DFT results

GeO in Fm-3m
functional: r²SCAN
volume: 13.2 Å³/atom

AlIn7P8 in R3m
functional: GGA-PBEsol
remark: doubtful
mean electronic relative permittivity: 10.89
mean lattice thermal conductivity at 300 K: 30.96 W/(m K)
lattice thermal conductivity across the c axis at 300 K: 34.05 W/(m K)
lattice thermal conductivity along the c axis at 300 K: 24.78 W/(m K)
mean lattice thermal conductivity at 300 K with a single isotope of each element: 31.12 W/(m K)
long-wavelength refractive index (mean over directions): 3.301

Rh3P3I5Cl in P31m
functional: r2SCAN+D3(BJ)-ATM+SOC
volume: 25.1 Å³/atom

Cu2LaMg in Fm-3m, +2.4% biaxial strain in the (111) plane
functional: optB88-vdW
remark: doubtful
energy relative to the unstrained cell: 2.972 meV/atom